Calculated properties

| formula | case | method | remark | segregation energy from its most stable site in bulk Rh (negative if bound) (most stable site) [eV] |
|---|---|---|---|---|
| Mn at the Σ3(111)[11̄0] symmetric tilt CTB of fcc Rh | 1.33 solute atoms per nm² | PBEsol | the same calculation in r2SCAN missed its lab check | -0.06 |